{"compound": "Sr3Ni4As4", "space_group": "Immm", "method": "r2SCAN+rVV10", "largest atomic magnetic moment [μB]": 0.49, "magnetic polarization J [T]": 0.00, "magnitude of the spin polarization at the Fermi level [%]": 0.00, "ferromagnetic stabilization energy relative to the lowest competing magnetic order [meV per magnetic atom]": -7}
{"compound": "NaTiO(BO3)", "space_group": "Pnma", "method": "r2SCAN meta-GGA", "volume [Å³/atom]": 10}
{"compound": "Ba2NbN3", "space_group": "C2/c", "method": "r2SCAN meta-GGA", "elastic shear modulus [GPa]": 31, "Young's modulus [GPa]": 81}
{"compound": "lead monoxide", "space_group": "Fm-3m", "system": "no spin", "method": "r2SCAN meta-GGA", "formation enthalpy [eV/atom]": -1.0, "measured": "PbO (phase not stated): formation enthalpy = -217.86 kJ/mol (298 K)"}
{"compound": "Pb2Ti3O8", "space_group": "C2/m", "system": "temperature: 300, carriers: electrons, doping: 19", "method": "strained cells' stresses (r2SCAN+rVV10)", "longitudinal elastic stiffness given to AMSET [GPa]": 149}
{"compound": "Bi25AlO39", "space_group": "R3", "system": "no spin", "method": "r2SCAN meta-GGA", "calculated E_gap [eV]": 2.8}
{"compound": "AgZn2AlSe4", "space_group": "I-42m", "method": "HSE06 hybrid DFT", "calculated E_gap [eV]": 2.2}
{"compound": "Mg2HgCdS4", "space_group": "I-42m", "method": "r2SCAN meta-GGA", "calculated density [g cm⁻³]": 4.23, "energy above the convex hull of competing phases [meV atom⁻¹]": 26, "atomization energy per atom [eV/atom]": 3.16}
{"compound": "Sc2MoO6", "space_group": "P42/mnm", "method": "r2SCAN+rVV10", "DOS effective mass of electrons mde [mₑ]": 5.72, "valence-band DOS effective mass [mₑ]": 2.13, "smallest vertical gap to the next band up among states near the conduction band edge [eV]": 0.01, "minimum directional electron effective mass [mₑ]": 1.56, "m*e along the heaviest axis [mₑ]": 4.66, "energy of the lowest opposite-spin conduction state above the conduction band minimum [eV]": 0.00}
{"compound": "LiBiGe3Te5", "space_group": "R3m", "method": "r2SCAN meta-GGA", "remark": "no self-trapped carrier was found", "EST (hole) [eV]": 0.00}
{"compound": "Li12Fe4NbO3(HPO4)3(PO4)4(OH)", "space_group": "P1", "method": "r2SCAN+U", "elastic shear modulus [GPa]": 39, "Young's modulus [GPa]": 99}
{"compound": "BeGeAs2", "space_group": "I-42d", "method": "r2SCAN+rVV10", "K0 [GPa]": 79}